Simulation summary

1. wurtzite BeO [P63mc]: DFT (PBEsol) lattice thermal conductivity (κxx + κyy + κzz)/3 at 300 K 359.7 W/m·K, κL (⊥ c, 300 K) 360.4 W/m·K, phonon thermal conductivity along the c-axis at 300 K 358.4 W/m·K, isotopically pure lattice thermal conductivity κ_pure at 300 K, averaged over x, y and z 367.0 W/m·K; vs measured: thermal conductivity 2.5 W/(cm K) (approximate), thermal conductivity 370 W/(m K) (bromellite, in the basal plane), thermal conductivity 260 W/(m K) (ceramic, 293 K)